DFT results

Task: estimate the r2SCAN with semicore states result for a Ga atom (bonded to 4 O at 1.82 to 1.88 Å) in amorphous multicomponent oxide with In, Ga and Zn cations in a mole ratio of 10:1:1 (defect-free, quenched sample 6) (remark: such values missed their lab check; a learned potential made the glass).
Answer: nuclear quadrupole coupling constant C_Q of ⁷¹Ga 13.6 MHz